Computed values

SrFeCO2 in P4/mmm, -0.75% uniaxial strain along [001] / DFT (PBEsol) / density of states within about 0.2 eV of the Fermi level: 0.339 states/eV per atom / spin polarisation near the Fermi level: -2.72 % / largest spin moment on one atom: 2.029 μB
rock-salt InSb in Fm-3m / DFT-LDA / density of states within about 0.2 eV of the Fermi level: 0.607 states/eV per atom / mean Fermi velocity: 10.22 10⁵ m/s
intermetallic Au3In2Sn in C2/m / DFT (PBEsol) / density of states within about 0.2 eV of the Fermi level: 0.286 states/eV per atom
Fe2Mn2Ni in I4mm / DFT (PBEsol) (remark: not the ground state) / density of states within about 0.2 eV of the Fermi level: 1.526 states/eV per atom / spin polarisation near the Fermi level: -19.18 % / largest spin moment on one atom: 2.476 μB
ordered Ta0.2Nb0.8C in Amm2, same cell size and shape as TaNb4N5 / DFT (PBEsol) / density of states within about 0.2 eV of the Fermi level: 0.723 states/eV per atom
CrFeCN in P3m1, -1.6% (0001) biaxial strain / DFT (PBEsol) / density of states within about 0.2 eV of the Fermi level: 0.636 states/eV per atom / mean Fermi velocity: 2.358 10⁵ m/s / spin polarisation near the Fermi level: -28.62 % / largest spin moment on one atom: 1.052 μB
Li2PbMoSe4 (lithium lead molybdenum selenide) in Pmm2, under 2 GPa pressure / DFT (PBE) / density of states within about 0.2 eV of the Fermi level: 0.324 states/eV per atom / spin polarisation near the Fermi level: 25.75 % / largest spin moment on one atom: 1.312 μB
intermetallic NbMo2 in P-3m1, +2.4% (0001) biaxial strain / rSCAN / density of states within about 0.2 eV of the Fermi level: 0.526 states/eV per atom
LaGa2 in P6/mmm / DFT (PBEsol) / density of states within about 0.2 eV of the Fermi level: 0.553 states/eV per atom / mean Fermi velocity: 4.567 10⁵ m/s / shear modulus (Hill average): 56.57 GPa / Young's modulus (Hill average): 135.2 GPa / elastic constant C11: 165.5 GPa / elastic constant C12: 41.51 GPa
InGaNAs in P3m1, +2% uniaxial strain along [0001] / PBE+D3(BJ) / density of states within about 0.2 eV of the Fermi level: 0.120 states/eV per atom / energy relative to the unstrained cell: 3.451 meV/atom / uniaxial stress, positive in tension: 2.997 GPa
ordered Nb0.8Ta0.2N in C2/m / DFT (PBE) / density of states within about 0.2 eV of the Fermi level: 0.391 states/eV per atom
intermetallic PtCuAl2 in P-3m1 / DFT (PBE) / density of states within about 0.2 eV of the Fermi level: 0.401 states/eV per atom / mean Fermi velocity: 8.670 10⁵ m/s
Hf2Zr2WC5 (hafnium zirconium tungsten carbide) in R-3m, -1% (0001) biaxial strain / DFT (PBEsol) / density of states within about 0.2 eV of the Fermi level: 0.218 states/eV per atom / energy relative to the unstrained cell: 4.044 meV/atom / mean in-plane stress, positive in tension: -5.591 GPa
hcp Li in P6_3/mmc, under uniaxial strain of -2% in the [11-20] direction / r2SCAN+rVV10 / density of states within about 0.2 eV of the Fermi level: 0.453 states/eV per atom / mean Fermi velocity: 8.458 10⁵ m/s / energy relative to the unstrained cell: 0.238 meV/atom / uniaxial stress, positive in tension: -0.201 GPa
FeTaSe4 (iron tantalum selenide) in P-6m2 / DFT (PBE) / density of states within about 0.2 eV of the Fermi level: 0.676 states/eV per atom / spin polarisation near the Fermi level: -12.68 % / largest spin moment on one atom: 1.683 μB
Ta2WMoC4 (tantalum tungsten molybdenum carbide) in Amm2, +3% (010) biaxial strain, out-of-plane dimension fixed / DFT (PBE) / density of states within about 0.2 eV of the Fermi level: 0.629 states/eV per atom